rev-vdW-DF2 gives POCl3 (Pmn21) a photon energy at which the absorption coefficient reaches 10 μm⁻¹ of 5.277 eV, a R(589 nm) of 7.499 %, a 589 nm refractive index of 1.754, a k at 589 nm of 0.000, a 193 nm refractive index of 2.088 and a k at 193 nm of 0.307.